[RPBE] Mn segregated at the Σ5 (310)[001] symmetric tilt grain boundary in fcc Rh, one segregated atom for every 0.91 nm² of boundary (remark: the same calculation in r2SCAN missed its lab check): segregation energy at the most stable site, relative to a substitutional site in bulk Rh (negative = favorable segregation) = -0.05 eV
[RPBE] Cl segregant at the coincidence interface between Rh(111) and β-Si₃N₄(0001), 1.56 nm² of interface per solute atom, surface cell ratio 25:3, relative rotation 30°, residual Si₃N₄ strain 2% / 2% (remark: not checked against measurements; an idealized interface, with no sites tried inside the Si3N4): segregation energy at the most stable site, relative to a substitutional site in bulk Rh (negative = favorable segregation) = -2.10 eV